Calculated properties

formula  space group  case  theory  remark  result
Fe2VAl  Fm-3m  holes  r2SCAN+SOC  The undoped crystal's own electrons and holes change the coefficient by 10 μV/K or more up to 10¹⁹ per cm³ at 300 K, up to 10²⁰ at 600 K and up to 10²⁰ at 900 K, and the second set's often at heavier doping and lower temperature too. Those values, of which some even have their sign reversed, hang on the gap, and on giving electrons and holes the same relaxation time  thermoelectric power (TEP) at 600 K with doping of 1e+18 per cubic centimetre -84 uV/K; thermoelectric power (TEP) at 600 K with doping of 1e+19 per cubic centimetre -38 uV/K; thermoelectric power (TEP) at 600 K with doping of 1e+20 per cubic centimetre 209 uV/K; thermoelectric power (TEP) at 600 K with doping of 1e+21 per cubic centimetre 131 uV/K
BaBe2Si2O7  Pmn21  holes in the valence band  HSE06+SOC  The holes are so heavy that they may hop rather than move in bands, which the calculation assumes  thermoelectric power (TEP) at 600 K with doping of 1e+18 per cubic centimetre 828 uV/K; thermoelectric power (TEP) at 600 K with doping of 1e+19 per cubic centimetre 630 uV/K; thermoelectric power (TEP) at 600 K with doping of 1e+20 per cubic centimetre 432 uV/K; thermoelectric power (TEP) at 600 K with doping of 1e+21 per cubic centimetre 237 uV/K
strontium zinc oxide  P3121  holes in the valence band  r2SCAN+SOC  -  thermoelectric power (TEP) at 600 K with doping of 1e+18 per cubic centimetre 823 uV/K; thermoelectric power (TEP) at 600 K with doping of 1e+19 per cubic centimetre 625 uV/K; thermoelectric power (TEP) at 600 K with doping of 1e+20 per cubic centimetre 427 uV/K; thermoelectric power (TEP) at 600 K with doping of 1e+21 per cubic centimetre 234 uV/K
ErHCl  R-3m  conduction electrons  r2SCAN+SOC  The undoped crystal's own electrons and holes change the coefficient by 10 μV/K or more up to 10²¹ per cm³ at 300 K, up to 10²¹ at 600 K and up to 10²¹ at 900 K, and the second set's often at heavier doping and lower temperature too. Those values hang on the overlap, and on giving electrons and holes the same relaxation time. r2SCAN can close a real gap. In the DFT code and without spin-orbit coupling, HSE06 gives these bands no gap  thermoelectric power (TEP) at 600 K with doping of 1e+18 per cubic centimetre -33 uV/K; thermoelectric power (TEP) at 600 K with doping of 1e+19 per cubic centimetre -33 uV/K; thermoelectric power (TEP) at 600 K with doping of 1e+20 per cubic centimetre -35 uV/K; thermoelectric power (TEP) at 600 K with doping of 1e+21 per cubic centimetre -38 uV/K
ZrPtGe  Pnma  holes  r2SCAN+SOC  The undoped crystal's own electrons and holes change the coefficient by 10 μV/K or more up to 10²⁰ per cm³ at 300 K, up to 10²¹ at 600 K and up to 10²¹ at 900 K, and the second set's often at heavier doping and lower temperature too. Those values, of which some even have their sign reversed, hang on the overlap, and on giving electrons and holes the same relaxation time. HSE06 gives these bands no gap  thermoelectric power (TEP) at 600 K with doping of 1e+18 per cubic centimetre -21 uV/K; thermoelectric power (TEP) at 600 K with doping of 1e+19 per cubic centimetre -19 uV/K; thermoelectric power (TEP) at 600 K with doping of 1e+20 per cubic centimetre -1 uV/K; thermoelectric power (TEP) at 600 K with doping of 1e+21 per cubic centimetre 76 uV/K
BaAg2GeSeS3  P1  holes in the valence band  r2SCAN+SOC  The undoped crystal's own electrons and holes change the coefficient by 10 μV/K or more up to 10¹⁸ per cm³ at 900 K, and the second set's often at heavier doping and lower temperature too. Those values hang on the gap, and on giving electrons and holes the same relaxation time. r2SCAN usually makes a gap too narrow. HSE06 gives these bands a gap of 1.46 eV  thermoelectric power (TEP) at 600 K with doping of 1e+18 per cubic centimetre 488 uV/K; thermoelectric power (TEP) at 600 K with doping of 1e+19 per cubic centimetre 293 uV/K; thermoelectric power (TEP) at 600 K with doping of 1e+20 per cubic centimetre 122 uV/K
Mg8ZnN6  P63/mcm  holes in the valence band  HSE06+SOC  -  thermoelectric power (TEP) at 600 K with doping of 1e+18 per cubic centimetre 752 uV/K; thermoelectric power (TEP) at 600 K with doping of 1e+19 per cubic centimetre 553 uV/K; thermoelectric power (TEP) at 600 K with doping of 1e+20 per cubic centimetre 355 uV/K; thermoelectric power (TEP) at 600 K with doping of 1e+21 per cubic centimetre 157 uV/K
erlichmanite (osmium disulfide)  -  conduction electrons  r2SCAN+SOC  The undoped crystal's own electrons and holes change the coefficient by 10 μV/K or more up to 10¹⁹ per cm³ at 300 K, up to 10¹⁹ at 600 K and up to 10²⁰ at 900 K, and the second set's often at heavier doping and lower temperature too. Those values hang on the gap, and on giving electrons and holes the same relaxation time. r2SCAN usually makes a gap too narrow. HSE06 gives these bands a gap of 0.67 eV  thermoelectric power (TEP) at 600 K with doping of 1e+18 per cubic centimetre -88 uV/K; thermoelectric power (TEP) at 600 K with doping of 1e+19 per cubic centimetre -92 uV/K; thermoelectric power (TEP) at 600 K with doping of 1e+20 per cubic centimetre -73 uV/K
Sr3V2O8  R-3m  holes  HSE06+SOC  -  thermoelectric power (TEP) at 600 K with doping of 1e+18 per cubic centimetre 811 uV/K; thermoelectric power (TEP) at 600 K with doping of 1e+19 per cubic centimetre 613 uV/K; thermoelectric power (TEP) at 600 K with doping of 1e+20 per cubic centimetre 414 uV/K; thermoelectric power (TEP) at 600 K with doping of 1e+21 per cubic centimetre 218 uV/K
AgSnF5  C2/c  conduction electrons  HSE06+SOC  -  thermoelectric power (TEP) at 600 K with doping of 1e+18 per cubic centimetre -502 uV/K; thermoelectric power (TEP) at 600 K with doping of 1e+19 per cubic centimetre -307 uV/K; thermoelectric power (TEP) at 600 K with doping of 1e+20 per cubic centimetre -130 uV/K
chalcopyrite cadmium germanium phosphide  I-42d  holes in the valence band  HSE06+SOC  -  thermoelectric power (TEP) at 600 K with doping of 1e+18 per cubic centimetre 556 uV/K; thermoelectric power (TEP) at 600 K with doping of 1e+19 per cubic centimetre 365 uV/K; thermoelectric power (TEP) at 600 K with doping of 1e+20 per cubic centimetre 205 uV/K; thermoelectric power (TEP) at 600 K with doping of 1e+21 per cubic centimetre 91 uV/K
TbOCl  P4/nmm  electrons  HSE06  -  thermoelectric power (TEP) at 600 K with doping of 1e+18 per cubic centimetre -500 uV/K; thermoelectric power (TEP) at 600 K with doping of 1e+19 per cubic centimetre -304 uV/K; thermoelectric power (TEP) at 600 K with doping of 1e+20 per cubic centimetre -139 uV/K; thermoelectric power (TEP) at 600 K with doping of 1e+21 per cubic centimetre -110 uV/K
SnB2O3F2  P31m  holes in the valence band  HSE06+SOC  -  thermoelectric power (TEP) at 600 K with doping of 1e+18 per cubic centimetre 746 uV/K; thermoelectric power (TEP) at 600 K with doping of 1e+19 per cubic centimetre 548 uV/K; thermoelectric power (TEP) at 600 K with doping of 1e+20 per cubic centimetre 352 uV/K; thermoelectric power (TEP) at 600 K with doping of 1e+21 per cubic centimetre 175 uV/K
AgZnGaTe3  Cm  conduction electrons  r2SCAN+SOC  The undoped crystal's own electrons and holes change the coefficient by 10 μV/K or more up to 10¹⁸ per cm³ at 600 K and up to 10¹⁹ at 900 K, and the second set's often at heavier doping and lower temperature too. Those values hang on the gap, and on giving electrons and holes the same relaxation time. r2SCAN usually makes a gap too narrow. HSE06 gives these bands a gap of 0.83 eV  thermoelectric power (TEP) at 600 K with doping of 1e+18 per cubic centimetre -392 uV/K; thermoelectric power (TEP) at 600 K with doping of 1e+19 per cubic centimetre -252 uV/K; thermoelectric power (TEP) at 600 K with doping of 1e+20 per cubic centimetre -131 uV/K
MgBeS2  Cm  electrons  r2SCAN+SOC  -  thermoelectric power (TEP) at 600 K with doping of 1e+18 per cubic centimetre -589 uV/K; thermoelectric power (TEP) at 600 K with doping of 1e+19 per cubic centimetre -391 uV/K; thermoelectric power (TEP) at 600 K with doping of 1e+20 per cubic centimetre -202 uV/K; thermoelectric power (TEP) at 600 K with doping of 1e+21 per cubic centimetre -59 uV/K
CsMo3S3  P63/m  holes in the valence band  HSE06+SOC  -  thermoelectric power (TEP) at 600 K with doping of 1e+18 per cubic centimetre -2 uV/K; thermoelectric power (TEP) at 600 K with doping of 1e+19 per cubic centimetre 0 uV/K; thermoelectric power (TEP) at 600 K with doping of 1e+20 per cubic centimetre 5 uV/K